Relaxed structures from a DFT study of Re on Mg's site in MgZn3Se4 (P-43m)

They can include metastable forms and reference structures, such as a clean host or a free molecule. Learned potentials proposed many of the starting structures, and made any amorphous part.

A periodic cell (Mg5ReSe24Zn18, charge -3, net moment 2 μB), relaxed in HSE06:
48
Lattice="-5.7376 -5.7376 5.7376 -5.7376 5.7376 5.7376 -5.7376 0 -11.4751" pbc="T T T"
Se -7.239 -1.507 -9.724
Zn -8.598 -0.03 -8.484
Se -7.236 1.522 -7.118
Zn -8.784 -2.997 -5.678
Mg -5.8 -0.026 -5.743
Zn -8.696 2.941 -5.719
Se -10.237 -4.484 -4.372
Se -7.298 -1.504 -4.308
Se -10.07 1.491 -4.217
Zn -11.503 -2.966 -2.944
Zn -5.786 -2.88 -2.917
Zn -8.644 0.003 -2.884
Zn -2.85 0.038 -2.882
Zn -5.749 2.864 -2.852
Zn -11.527 2.874 -2.713
Se -4.342 -1.47 -1.595
Se -7.221 -4.299 -1.477
Se -10.048 -1.489 -1.5
Se -13.009 1.394 -1.371
Se -7.199 1.422 -1.45
Se -9.973 4.26 -1.365
Zn -8.618 -2.865 -0.038
Mg -11.52 -0.067 0.012
Mg -5.685 -0.069 -0.015
Zn -8.559 2.858 0.048
Se -10.056 -4.254 1.416
Se -7.195 -1.518 1.431
Se -10.031 1.421 1.438
Se -4.199 1.389 1.414
Se -12.981 -1.466 1.53
Se -7.151 4.259 1.454
Zn -8.594 -0.055 2.838
Zn -14.461 0.043 2.845
Zn -5.62 2.803 2.842
Zn -5.694 -3 2.877
Se -7.183 1.398 4.171
Se -7.185 -4.324 4.273
Se -10.039 -1.458 4.28
Se -4.353 4.279 4.307
Se -4.36 -1.483 4.356
Zn -7.644 3.806 4.888
Zn -8.535 -2.905 5.689
Re -6.01 5.483 5.696
Mg -5.815 0.021 5.778
Mg -11.419 0.067 5.811
Se -7.25 -1.468 7.239
Se -9.926 1.535 7.155
Zn -8.756 0.001 8.623

A periodic cell (Mg5ReSe24Zn18, charge +5), relaxed in HSE06 with forces of up to 0.25 eV/Å left:
48
Lattice="-5.7376 -5.7376 5.7376 -5.7376 5.7376 5.7376 -5.7376 0 -11.4751" pbc="T T T"
Se -7.063 -1.275 -10.144
Se -7.226 1.479 -7.15
Zn -8.406 -2.705 -5.909
Mg -5.755 0.007 -5.655
Zn -8.429 2.698 -5.447
Se -10.187 -4.37 -4.414
Se -10.038 1.409 -4.278
Se -7.229 -1.495 -4.243
Zn -14.142 0.264 -3.064
Zn -3.078 -0.21 -3.048
Zn -8.605 -0.029 -2.849
Zn -5.744 2.82 -2.828
Zn -11.651 -2.699 -2.668
Zn -11.226 2.745 -2.712
Se -7.217 -4.257 -1.502
Se -9.967 -1.522 -1.477
Se -4.348 -1.452 -1.465
Se -12.873 1.474 -1.464
Se -7.256 1.474 -1.489
Se -10.024 4.321 -1.419
Zn -8.613 -2.945 0
Mg -11.365 -0.012 0.003
Mg -5.862 -0.021 -0.017
Zn -8.614 2.842 -0.005
Se -7.201 4.323 1.413
Se -10.007 -4.259 1.502
Se -7.262 -1.519 1.479
Se -12.875 -1.445 1.46
Se -9.969 1.473 1.483
Se -4.351 1.458 1.455
Zn -5.583 -2.7 2.667
Zn -6.038 2.69 2.662
Zn -11.48 2.817 2.821
Zn -8.63 -0.031 2.853
Zn -3.052 0.235 3.032
Zn -14.143 -0.211 3.051
Se -10.002 -1.496 4.246
Se -4.247 -1.477 4.238
Se -7.197 1.406 4.283
Se -7.07 -4.371 4.437
Zn -8.763 2.738 5.476
Re -5.757 -5.693 5.75
Mg -5.737 -0.058 5.73
Mg -11.466 0.012 5.654
Zn -8.823 -2.702 5.914
Se -9.999 1.487 7.15
Se -7.236 -1.466 7.228
Se -10.198 -1.247 10.179

A periodic cell (Mg5ReSe24Zn18, charge -2, net moment 3 μB), relaxed in HSE06 with forces of up to 0.12 eV/Å left:
48
Lattice="-5.7376 -5.7376 5.7376 -5.7376 5.7376 5.7376 -5.7376 0 -11.4751" pbc="T T T"
Se -7.26 -1.515 -9.699
Zn -8.635 0.005 -8.481
Se -7.23 1.514 -7.126
Zn -8.747 -2.971 -5.705
Mg -5.791 -0.024 -5.729
Zn -8.672 2.911 -5.698
Se -10.188 -4.437 -4.354
Se -7.287 -1.509 -4.303
Se -10.061 1.477 -4.226
Zn -11.502 -2.947 -2.936
Zn -8.636 -0.009 -2.879
Zn -2.874 0.042 -2.897
Zn -5.747 2.858 -2.849
Zn -11.488 2.855 -2.721
Se -4.341 -1.461 -1.59
Se -7.214 -4.307 -1.479
Se -10.044 -1.495 -1.501
Se -7.203 1.425 -1.454
Se -12.99 1.404 -1.39
Se -9.978 4.268 -1.377
Zn -8.609 -2.87 -0.043
Mg -11.508 -0.064 0.006
Mg -5.703 -0.061 -0.01
Zn -8.566 2.855 0.041
Se -10.049 -4.247 1.416
Se -7.196 -1.519 1.438
Se -10.025 1.42 1.435
Se -4.224 1.407 1.425
Se -12.973 -1.469 1.52
Se -7.164 4.265 1.456
Zn -8.603 -0.056 2.834
Zn -14.436 0.031 2.846
Zn -11.516 2.842 2.82
Zn -5.659 2.816 2.846
Zn -5.68 -2.977 2.854
Se -7.192 1.402 4.179
Se -7.2 -4.292 4.256
Se -10.03 -1.47 4.282
Se -4.357 -1.474 4.349
Se -4.308 4.259 4.291
Zn -7.735 3.735 4.944
Zn -8.565 -2.9 5.713
Re -6.056 5.431 5.702
Mg -5.818 0.022 5.779
Mg -11.415 0.061 5.805
Se -9.922 1.539 7.146
Se -7.253 -1.47 7.237
Zn -8.734 0.023 8.606

A periodic cell (Mg5ReSe24Zn18, charge +4, net moment 1 μB), relaxed in HSE06:
48
Lattice="-5.7376 -5.7376 5.7376 -5.7376 5.7376 5.7376 -5.7376 0 -11.4751" pbc="T T T"
Se -7.207 1.484 -7.171
Zn -8.437 -2.759 -5.892
Mg -5.747 0.007 -5.676
Zn -8.48 2.779 -5.546
Se -10.148 -4.348 -4.414
Se -12.779 4.396 -4.406
Se -7.217 -1.498 -4.266
Se -10.004 1.423 -4.294
Zn -3.051 -0.194 -3.035
Zn -14.186 0.19 -3.011
Zn -8.582 -0.027 -2.857
Zn -11.57 -2.78 -2.764
Zn -11.273 2.818 -2.81
Zn -5.732 2.83 -2.842
Se -7.206 -4.262 -1.508
Se -9.968 -1.52 -1.497
Se -4.347 -1.45 -1.46
Se -12.855 1.486 -1.503
Se -7.223 1.465 -1.485
Se -10.013 4.311 -1.426
Zn -8.598 -2.921 -0.01
Mg -11.373 -0.005 -0.032
Mg -5.826 -0.002 0.011
Zn -8.599 2.837 -0.012
Se -12.855 -1.446 1.44
Se -7.192 4.314 1.406
Se -9.996 -4.259 1.486
Se -7.227 -1.521 1.478
Se -9.974 1.462 1.462
Se -4.346 1.491 1.48
Zn -5.621 -2.778 2.738
Zn -8.613 -0.024 2.836
Zn -11.467 2.825 2.817
Zn -5.924 2.825 2.787
Zn -14.157 -0.195 3.014
Zn -3.01 0.201 2.99
Se -9.984 -1.492 4.245
Se -4.24 -1.474 4.236
Se -7.189 1.423 4.27
Se -7.049 -4.347 4.394
Se -4.428 4.401 4.39
Zn -8.716 2.775 5.52
Re -5.735 -5.706 5.731
Mg -11.455 0.01 5.66
Mg -5.726 -0.029 5.723
Zn -8.763 -2.75 5.872
Se -7.211 -1.469 7.211
Se -9.984 1.481 7.153

A periodic cell (Mg5ReSe24Zn18, charge -1, net moment 2 μB), relaxed in HSE06 with forces of up to 0.11 eV/Å left:
48
Lattice="-5.7376 -5.7376 5.7376 -5.7376 5.7376 5.7376 -5.7376 0 -11.4751" pbc="T T T"
Se -7.344 -1.491 -9.675
Zn -8.689 0.081 -8.415
Se -7.25 1.562 -7.108
Zn -8.729 -2.957 -5.699
Mg -5.803 -0.007 -5.724
Zn -8.696 2.958 -5.685
Se -10.179 -4.435 -4.354
Se -7.277 -1.506 -4.296
Se -10.065 1.494 -4.236
Zn -11.489 -2.934 -2.928
Zn -8.629 -0.006 -2.878
Zn -2.892 0.037 -2.93
Zn -5.749 2.853 -2.847
Zn -11.459 2.873 -2.729
Se -4.323 -1.452 -1.582
Se -10.033 -1.497 -1.503
Se -7.2 1.42 -1.45
Se -12.981 1.436 -1.416
Se -9.987 4.288 -1.382
Zn -8.593 -2.875 -0.047
Mg -11.505 -0.056 -0.01
Mg -5.716 -0.075 0.008
Zn -8.578 2.847 0.026
Se -10.042 -4.239 1.415
Se -10.021 1.415 1.432
Se -4.234 1.417 1.431
Se -7.178 4.275 1.438
Se -7.185 -1.551 1.472
Se -12.97 -1.455 1.518
Zn -8.613 -0.069 2.825
Zn -11.5 2.836 2.818
Zn -5.698 2.825 2.807
Zn -5.652 -2.999 2.854
Zn -14.419 0.041 2.858
Se -7.179 1.391 4.162
Se -7.124 -4.417 4.293
Se -9.988 -1.516 4.287
Se -12.932 1.431 4.256
Se -4.361 -1.479 4.353
Zn -7.798 3.647 4.966
Zn -8.529 -2.939 5.717
Mg -11.395 0.039 5.78
Mg -5.821 0.019 5.786
Re -6.084 5.329 5.752
Se -9.913 1.556 7.105
Se -7.255 -1.477 7.238
Zn -8.704 0.081 8.564
Se -10.098 -1.4 9.991

A periodic cell (Mg5ReSe24Zn18, charge -1, net moment 4 μB), relaxed in HSE06 with forces of up to 0.14 eV/Å left:
48
Lattice="-5.7376 -5.7376 5.7376 -5.7376 5.7376 5.7376 -5.7376 0 -11.4751" pbc="T T T"
Se -7.31 -1.531 -9.667
Zn -8.676 0.043 -8.449
Se -7.235 1.514 -7.123
Zn -8.717 -2.946 -5.702
Mg -5.79 -0.023 -5.726
Zn -8.662 2.917 -5.688
Se -10.16 -4.409 -4.335
Se -7.267 -1.507 -4.29
Se -10.052 1.488 -4.226
Zn -11.504 -2.931 -2.911
Zn -8.63 -0.011 -2.876
Zn -2.897 0.047 -2.931
Zn -5.747 2.855 -2.846
Zn -11.471 2.84 -2.718
Se -4.32 -1.447 -1.587
Se -7.209 -4.304 -1.479
Se -10.037 -1.499 -1.5
Se -7.204 1.428 -1.459
Se -12.991 1.409 -1.394
Se -9.985 4.267 -1.391
Zn -8.596 -2.869 -0.043
Mg -11.504 -0.067 0.005
Mg -5.713 -0.057 -0.002
Zn -8.569 2.853 0.027
Se -10.048 -4.239 1.412
Se -10.016 1.425 1.433
Se -4.228 1.42 1.427
Se -12.974 -1.471 1.522
Se -7.193 -1.515 1.451
Se -7.175 4.274 1.461
Zn -5.657 -2.96 2.822
Zn -8.619 -0.058 2.832
Zn -11.501 2.826 2.823
Zn -5.684 2.822 2.815
Zn -14.417 0.023 2.864
Se -7.192 -4.287 4.237
Se -7.176 1.405 4.172
Se -10.021 -1.478 4.284
Se -4.286 4.27 4.253
Se -4.36 -1.483 4.35
Zn -7.837 3.624 5
Zn -8.567 -2.892 5.713
Re -6.091 5.354 5.719
Mg -11.416 0.049 5.792
Mg -5.809 0.02 5.791
Se -9.92 1.545 7.12
Se -7.251 -1.477 7.235
Zn -8.701 0.067 8.566

A periodic cell (Mg5ReSe24Zn18, net moment 1 μB), relaxed in HSE06:
48
Lattice="-5.7376 -5.7376 5.7376 -5.7376 5.7376 5.7376 -5.7376 0 -11.4751" pbc="T T T"
Zn -8.661 0.038 -8.549
Se -7.212 1.483 -7.184
Zn -8.649 -2.916 -5.745
Mg -5.753 0 -5.719
Zn -8.602 2.908 -5.733
Se -10.115 -4.389 -4.373
Se -7.241 -1.487 -4.286
Se -10.019 1.503 -4.277
Zn -11.476 -2.916 -2.905
Zn -5.751 -2.873 -2.885
Zn -8.619 0.006 -2.881
Zn -11.482 2.923 -2.88
Zn -5.727 2.866 -2.857
Zn -2.852 -0.003 -2.845
Se -7.222 -4.279 -1.488
Se -10.013 -1.492 -1.495
Se -4.297 -1.456 -1.474
Se -15.702 -1.383 -1.506
Se -12.926 1.49 -1.486
Se -7.204 1.457 -1.465
Se -10.011 4.289 -1.453
Zn -8.608 -2.872 -0.002
Mg -11.467 -0.002 -0.03
Mg -5.75 -0.007 0.026
Zn -8.606 2.866 -0.003
Se -9.996 -4.279 1.483
Se -12.919 -1.454 1.47
Se -7.203 -1.495 1.496
Se -1.494 -1.353 1.48
Se -10.01 1.458 1.46
Se -4.291 1.482 1.481
Se -7.205 4.292 1.45
Zn -14.367 -0.004 2.841
Zn -5.743 -2.919 2.907
Zn -8.598 0.006 2.878
Zn -5.742 2.91 2.867
Se -9.979 -1.483 4.284
Se -4.299 -1.477 4.292
Se -7.201 1.503 4.278
Se -7.111 -4.389 4.378
Zn -8.573 -2.913 5.743
Mg -11.463 0.006 5.717
Mg -5.739 0.025 5.735
Zn -8.607 2.919 5.737
Re -5.722 5.596 5.719
Se -7.178 -1.477 7.178
Se -10.002 1.489 7.183
Zn -8.548 0.044 8.54

A periodic cell (Mg5ReSe24Zn18, net moment 5 μB), relaxed in HSE06:
48
Lattice="-5.7376 -5.7376 5.7376 -5.7376 5.7376 5.7376 -5.7376 0 -11.4751" pbc="T T T"
Se -7.201 1.464 -7.209
Zn -8.612 -2.871 -5.745
Mg -5.74 0.001 -5.734
Zn -8.592 2.866 -5.729
Se -10.01 -4.271 -4.272
Se -7.211 -1.466 -4.27
Se -10.013 1.472 -4.278
Zn -11.479 -2.87 -2.874
Zn -5.741 -2.868 -2.874
Zn -8.61 0.006 -2.875
Zn -2.871 -0.004 -2.871
Zn -11.466 2.868 -2.861
Se -7.208 -4.265 -1.47
Se -10.006 -1.464 -1.473
Se -4.281 -1.459 -1.469
Se -12.942 1.466 -1.465
Se -7.204 1.467 -1.468
Se -10.01 4.277 -1.462
Zn -8.608 -2.864 -0.002
Mg -11.471 0 -0.003
Mg -5.747 -0.001 0
Zn -8.608 2.866 -0.003
Se -10.008 -4.265 1.467
Se -12.935 -1.46 1.465
Se -7.211 -1.465 1.471
Se -1.49 -1.483 1.485
Se -10.011 1.467 1.464
Se -4.274 1.464 1.459
Se -7.206 4.275 1.458
Zn -11.474 -2.867 2.87
Zn -5.737 -2.87 2.87
Zn -14.345 -0.004 2.867
Zn -8.606 0.006 2.871
Zn -2.883 0.01 2.876
Zn -5.749 2.866 2.855
Se -7.205 -4.271 4.268
Se -10.006 -1.466 4.268
Se -4.277 -1.467 4.273
Se -7.202 1.472 4.274
Zn -8.604 -2.871 5.74
Mg -11.476 0.002 5.733
Mg -5.738 0.004 5.735
Zn -8.621 2.869 5.724
Re -5.735 5.687 5.731
Se -7.199 -1.467 7.196
Se -10.012 1.466 7.205
Zn -8.592 0.011 8.592
Se -9.984 -1.486 9.982

A periodic cell (Mg5ReSe24Zn18, net moment 3 μB), relaxed in HSE06:
48
Lattice="-5.7376 -5.7376 5.7376 -5.7376 5.7376 5.7376 -5.7376 0 -11.4751" pbc="T T T"
Se -7.246 1.489 -7.187
Zn -8.622 -2.944 -5.733
Mg -5.783 -0.001 -5.744
Zn -8.623 2.945 -5.74
Se -7.237 -1.488 -4.285
Se -10.025 1.51 -4.292
Se -9.986 -4.404 -4.248
Zn -11.462 -2.94 -2.884
Zn -5.75 -2.874 -2.881
Zn -14.262 0.02 -2.944
Zn -8.625 0.011 -2.896
Zn -2.937 -0.049 -2.939
Zn -11.479 2.942 -2.893
Zn -5.727 2.864 -2.861
Se -10.01 -1.482 -1.498
Se -4.31 -1.454 -1.472
Se -12.908 1.483 -1.5
Se -7.207 1.454 -1.476
Se -7.181 -4.267 -1.439
Se -10.011 4.278 -1.437
Zn -8.608 -2.858 -0.002
Mg -11.457 0.004 -0.026
Mg -5.76 0.001 0.024
Zn -8.607 2.849 -0.003
Se -10.035 -4.267 1.435
Se -7.204 4.278 1.433
Se -12.906 -1.454 1.468
Se -7.206 -1.484 1.496
Se -1.491 -1.328 1.485
Se -10.007 1.455 1.471
Se -4.308 1.483 1.493
Zn -5.753 -2.941 2.88
Zn -14.279 -0.048 2.934
Zn -8.591 0.011 2.891
Zn -2.953 0.022 2.939
Zn -5.737 2.94 2.887
Se -7.231 -4.404 4.245
Se -9.98 -1.486 4.281
Se -4.306 -1.52 4.301
Se -7.191 1.509 4.289
Re -5.736 -5.735 5.732
Zn -8.594 -2.943 5.728
Mg -11.434 0.001 5.742
Mg -5.739 0.008 5.735
Zn -8.59 2.947 5.736
Se -7.171 -1.519 7.169
Se -9.967 1.49 7.183
Se -9.984 -1.335 9.983

A periodic cell (Mg5ReSe24Zn18, net moment 5 μB), relaxed in HSE06:
48
Lattice="-5.7376 -5.7376 5.7376 -5.7376 5.7376 5.7376 -5.7376 0 -11.4751" pbc="T T T"
Se -7.21 1.465 -7.212
Zn -8.604 -2.872 -5.745
Mg -5.746 0.001 -5.742
Zn -8.601 2.871 -5.731
Se -9.998 -4.265 -4.259
Se -7.205 -1.466 -4.27
Se -10.014 1.469 -4.28
Zn -11.48 -2.869 -2.867
Zn -14.333 0 -2.877
Zn -8.611 0.003 -2.878
Zn -2.88 -0.01 -2.883
Zn -11.466 2.869 -2.867
Zn -5.737 2.867 -2.872
Se -7.202 -4.27 -1.463
Se -10.006 -1.462 -1.469
Se -4.279 -1.46 -1.469
Se -12.942 1.464 -1.469
Se -7.205 1.465 -1.472
Se -10.009 4.274 -1.461
Zn -8.608 -2.865 -0.003
Mg -11.472 0.003 -0.001
Mg -5.745 0.002 -0.003
Zn -8.607 2.86 -0.003
Se -10.013 -4.27 1.459
Se -12.936 -1.461 1.465
Se -7.21 -1.463 1.466
Se -1.477 -1.477 1.474
Se -10.01 1.465 1.468
Se -4.273 1.464 1.464
Se -7.207 4.273 1.457
Zn -5.735 -2.87 2.862
Zn -14.335 -0.01 2.878
Zn -8.604 0.003 2.873
Zn -2.882 0 2.872
Zn -11.477 2.866 2.867
Zn -5.748 2.868 2.861
Se -7.217 -4.266 4.255
Se -10.012 -1.465 4.266
Se -4.276 -1.474 4.273
Se -7.201 1.468 4.275
Se -4.262 4.26 4.258
Re -5.738 -5.736 5.735
Zn -8.611 -2.872 5.739
Mg -11.471 0.002 5.74
Mg -5.739 -0.003 5.736
Zn -8.613 2.872 5.726
Se -7.202 -1.474 7.198
Se -10.005 1.466 7.208

A periodic cell (Mg5ReSe24Zn18, charge +2, net moment 3 μB), relaxed in HSE06 with forces of up to 0.12 eV/Å left:
48
Lattice="-5.7376 -5.7376 5.7376 -5.7376 5.7376 5.7376 -5.7376 0 -11.4751" pbc="T T T"
Se -7.213 1.481 -7.181
Zn -8.551 -2.858 -5.826
Mg -5.744 0.005 -5.698
Zn -8.544 2.871 -5.664
Se -10.088 -4.396 -4.41
Se -12.912 -1.48 -4.297
Se -7.234 -1.498 -4.29
Se -10.005 1.484 -4.297
Zn -14.227 0.097 -2.978
Zn -11.517 -2.88 -2.861
Zn -2.923 -0.091 -2.912
Zn -8.603 -0.005 -2.882
Zn -11.385 2.906 -2.878
Zn -5.721 2.845 -2.847
Se -7.219 -4.277 -1.512
Se -9.992 -1.52 -1.517
Se -4.329 -1.45 -1.468
Se -15.695 -1.322 -1.474
Se -12.879 1.504 -1.524
Se -7.211 1.455 -1.474
Se -10.008 4.303 -1.448
Mg -11.415 0.001 -0.052
Zn -8.601 -2.897 -0.01
Mg -5.786 -0.002 0.032
Zn -8.6 2.853 -0.01
Se -12.871 -1.451 1.448
Se -1.493 -1.305 1.445
Se -7.192 4.305 1.431
Se -9.983 -4.277 1.492
Se -7.208 -1.523 1.498
Se -9.988 1.455 1.455
Se -4.321 1.498 1.498
Zn -5.68 -2.878 2.84
Zn -11.478 2.845 2.828
Zn -5.813 2.898 2.848
Zn -14.276 -0.096 2.892
Zn -8.598 -0.007 2.862
Zn -2.964 0.098 2.953
Se -9.97 -1.493 4.272
Se -4.283 -1.48 4.273
Se -7.192 1.484 4.274
Se -7.121 -4.392 4.398
Zn -8.646 2.878 5.64
Mg -11.457 0.011 5.683
Mg -5.729 0.014 5.725
Re -5.724 5.636 5.717
Zn -8.652 -2.854 5.806
Se -9.979 1.488 7.163

A periodic cell (Mg5ReSe24Zn18, charge +2, net moment 1 μB), relaxed in HSE06 with forces of up to 0.28 eV/Å left:
48
Lattice="-5.7376 -5.7376 5.7376 -5.7376 5.7376 5.7376 -5.7376 0 -11.4751" pbc="T T T"
Zn -8.633 0.092 -8.574
Se -7.214 1.492 -7.179
Zn -8.558 -2.835 -5.822
Mg -5.742 0.006 -5.704
Zn -8.574 2.861 -5.653
Se -10.076 -4.346 -4.385
Se -12.95 -1.455 -4.257
Se -7.222 -1.497 -4.288
Se -9.999 1.443 -4.283
Zn -2.905 -0.083 -2.91
Zn -8.587 -0.02 -2.871
Zn -5.724 2.843 -2.853
Zn -11.363 2.855 -2.856
Zn -11.533 -2.836 -2.83
Se -7.217 -4.28 -1.512
Se -9.986 -1.512 -1.498
Se -4.305 -1.459 -1.472
Se -12.906 1.497 -1.511
Se -7.207 1.457 -1.474
Se -10.01 4.293 -1.454
Se -15.796 -1.364 -1.387
Zn -8.6 -2.91 -0.011
Mg -11.43 -0.002 -0.041
Mg -5.77 -0.003 0.02
Zn -8.599 2.851 -0.011
Se -1.403 -1.366 1.369
Se -7.188 4.292 1.433
Se -9.982 -4.281 1.491
Se -12.892 -1.459 1.451
Se -7.213 -1.514 1.478
Se -9.991 1.457 1.452
Se -4.293 1.496 1.486
Zn -5.665 -2.837 2.808
Zn -8.611 -0.02 2.849
Zn -11.474 2.843 2.832
Zn -5.832 2.854 2.833
Zn -14.291 -0.084 2.889
Se -4.249 -1.457 4.235
Se -9.978 -1.495 4.266
Se -7.197 1.443 4.26
Se -7.125 -4.346 4.367
Zn -8.623 2.859 5.629
Re -5.73 -5.717 5.728
Mg -11.458 0.006 5.685
Mg -5.73 -0.008 5.727
Zn -8.64 -2.835 5.797
Se -9.984 1.492 7.158
Zn -8.565 0.092 8.551

A periodic cell (Mg5ReSe24Zn18, charge +5), relaxed in DD-RSH-CAM with forces of up to 0.24 eV/Å left:
48
Lattice="-5.7376 -5.7376 5.7376 -5.7376 5.7376 5.7376 -5.7376 0 -11.4751" pbc="T T T"
Se -7.058 -1.277 -10.149
Se -7.218 1.461 -7.15
Zn -8.408 -2.717 -5.897
Mg -5.755 0.009 -5.651
Zn -8.438 2.703 -5.465
Se -10.192 -4.386 -4.423
Se -10.053 1.408 -4.293
Se -7.221 -1.482 -4.247
Zn -14.144 0.243 -3.057
Zn -3.07 -0.197 -3.038
Zn -8.609 -0.02 -2.852
Zn -5.749 2.832 -2.837
Zn -11.644 -2.709 -2.671
Zn -11.236 2.744 -2.711
Se -7.209 -4.259 -1.495
Se -9.974 -1.51 -1.473
Se -12.87 1.453 -1.451
Se -7.253 1.481 -1.484
Se -4.347 -1.437 -1.446
Se -10.039 4.337 -1.418
Zn -8.613 -2.938 0
Mg -11.355 -0.008 0.009
Mg -5.872 -0.017 -0.023
Zn -8.614 2.86 -0.004
Se -12.877 -1.429 1.439
Se -4.355 1.438 1.442
Se -7.185 4.339 1.414
Se -10.015 -4.261 1.494
Se -7.255 -1.506 1.474
Se -9.972 1.479 1.478
Zn -5.591 -2.71 2.671
Zn -6.024 2.693 2.666
Zn -11.476 2.829 2.829
Zn -8.626 -0.022 2.856
Zn -14.152 -0.198 3.04
Zn -3.053 0.217 3.029
Se -10.01 -1.483 4.249
Se -4.258 -1.485 4.253
Se -7.181 1.406 4.298
Se -7.061 -4.387 4.444
Zn -8.758 2.739 5.491
Mg -5.737 -0.063 5.73
Mg -11.466 0.015 5.65
Re -5.757 -5.705 5.75
Zn -8.823 -2.713 5.904
Se -7.225 -1.474 7.213
Se -10.007 1.469 7.151
Se -10.204 -1.252 10.18

A periodic cell (Mg5ReSe24Zn18, charge +4, net moment 1 μB), relaxed in DD-RSH-CAM:
48
Lattice="-5.7376 -5.7376 5.7376 -5.7376 5.7376 5.7376 -5.7376 0 -11.4751" pbc="T T T"
Se -7.2 1.469 -7.171
Zn -8.435 -2.768 -5.885
Mg -5.747 0.009 -5.674
Zn -8.48 2.782 -5.555
Se -10.153 -4.359 -4.418
Se -12.773 4.398 -4.41
Se -7.211 -1.488 -4.27
Se -10.013 1.42 -4.306
Zn -3.047 -0.184 -3.028
Zn -14.187 0.176 -3.007
Zn -8.585 -0.02 -2.859
Zn -11.567 -2.783 -2.762
Zn -11.277 2.815 -2.808
Zn -5.735 2.837 -2.847
Se -7.197 -4.263 -1.5
Se -9.973 -1.51 -1.492
Se -12.851 1.471 -1.494
Se -7.219 1.465 -1.48
Se -4.35 -1.438 -1.447
Se -10.024 4.326 -1.424
Zn -8.599 -2.918 -0.01
Mg -11.368 -0.003 -0.029
Mg -5.831 0 0.009
Zn -8.599 2.847 -0.012
Se -12.853 -1.434 1.427
Se -7.182 4.328 1.404
Se -10.005 -4.261 1.479
Se -7.223 -1.511 1.473
Se -9.978 1.463 1.457
Se -4.349 1.476 1.471
Zn -5.624 -2.782 2.736
Zn -8.611 -0.018 2.838
Zn -11.465 2.832 2.822
Zn -5.921 2.823 2.784
Zn -14.161 -0.185 3.007
Zn -3.009 0.187 2.986
Se -9.991 -1.482 4.249
Se -4.25 -1.479 4.25
Se -7.179 1.421 4.283
Se -7.044 -4.358 4.397
Se -4.433 4.402 4.394
Zn -8.716 2.777 5.53
Re -5.736 -5.712 5.73
Mg -11.455 0.012 5.658
Mg -5.726 -0.033 5.724
Zn -8.763 -2.759 5.865
Se -7.201 -1.475 7.198
Se -9.991 1.465 7.153

A periodic cell (Mg5ReSe24Zn18, charge +3, net moment 2 μB), relaxed in DD-RSH-CAM with forces of up to 0.11 eV/Å left:
48
Lattice="-5.7376 -5.7376 5.7376 -5.7376 5.7376 5.7376 -5.7376 0 -11.4751" pbc="T T T"
Se -7.216 1.484 -7.157
Zn -8.515 -2.797 -5.844
Mg -5.756 0.011 -5.675
Zn -8.553 2.826 -5.596
Se -10.117 -4.363 -4.381
Se -7.224 -1.491 -4.27
Se -12.954 -1.446 -4.256
Se -10.022 1.425 -4.284
Zn -2.962 -0.125 -2.948
Zn -8.593 -0.016 -2.853
Zn -11.569 -2.797 -2.782
Zn -11.329 2.834 -2.818
Zn -5.737 2.839 -2.844
Se -7.21 -4.278 -1.5
Se -9.99 -1.508 -1.481
Se -12.89 1.483 -1.486
Se -7.213 1.456 -1.461
Se -4.332 -1.444 -1.449
Se -10.031 4.317 -1.423
Zn -8.605 -2.921 -0.004
Mg -11.41 -0.002 -0.028
Mg -5.801 -0.002 0.022
Zn -8.604 2.854 -0.004
Se -12.879 -1.445 1.441
Se -1.358 -1.338 1.354
Se -7.179 4.316 1.418
Se -9.999 -4.278 1.493
Se -7.219 -1.509 1.475
Se -9.995 1.455 1.453
Se -4.32 1.482 1.479
Zn -5.64 -2.797 2.774
Zn -8.615 -0.016 2.845
Zn -11.471 2.837 2.835
Zn -5.878 2.834 2.81
Zn -14.248 -0.126 2.942
Zn -2.929 0.132 2.929
Se -4.255 -1.449 4.249
Se -9.987 -1.489 4.264
Se -7.186 1.425 4.277
Se -7.094 -4.363 4.375
Zn -8.657 2.826 5.586
Re -5.741 -5.705 5.738
Mg -11.455 0.011 5.672
Mg -5.735 -0.018 5.734
Zn -8.696 -2.796 5.838
Se -9.992 1.485 7.152
Zn -8.539 0.134 8.537
Se -10.121 -1.33 10.122

A periodic cell (Mg5ReSe24Zn18, charge +2, net moment 1 μB), relaxed in DD-RSH-CAM:
48
Lattice="-5.7376 -5.7376 5.7376 -5.7376 5.7376 5.7376 -5.7376 0 -11.4751" pbc="T T T"
Zn -8.632 0.091 -8.577
Se -7.206 1.48 -7.174
Se -10.099 4.359 -7.111
Zn -8.55 -2.84 -5.817
Mg -5.745 0.01 -5.698
Zn -8.576 2.857 -5.656
Se -10.096 -4.338 -4.381
Se -7.216 -1.487 -4.288
Se -10.011 1.435 -4.292
Zn -2.917 -0.09 -2.924
Zn -8.589 -0.013 -2.866
Zn -5.728 2.847 -2.855
Zn -11.372 2.857 -2.86
Zn -11.526 -2.841 -2.834
Se -7.21 -4.281 -1.505
Se -9.996 -1.498 -1.488
Se -4.315 -1.449 -1.462
Se -12.897 1.478 -1.499
Se -7.199 1.453 -1.466
Se -10.022 4.304 -1.44
Zn -8.599 -2.9 -0.012
Mg -11.429 -0.002 -0.035
Mg -5.77 0.001 0.017
Zn -8.599 2.855 -0.01
Se -12.887 -1.451 1.441
Se -9.998 1.452 1.445
Se -7.178 4.304 1.42
Se -9.989 -4.281 1.483
Se -7.201 -1.5 1.467
Se -4.302 1.481 1.479
Zn -5.671 -2.843 2.81
Zn -8.606 -0.013 2.844
Zn -11.47 2.846 2.832
Zn -5.823 2.864 2.841
Zn -14.283 -0.093 2.902
Se -4.25 -1.455 4.242
Se -9.982 -1.485 4.266
Se -7.186 1.436 4.269
Se -7.105 -4.336 4.359
Zn -8.622 2.858 5.63
Re -5.735 -5.721 5.73
Mg -11.456 0.008 5.678
Mg -5.729 -0.015 5.724
Zn -8.648 -2.839 5.796
Se -7.104 4.354 7.096
Se -7.208 -1.451 7.21
Se -9.99 1.48 7.151
Zn -8.562 0.093 8.551
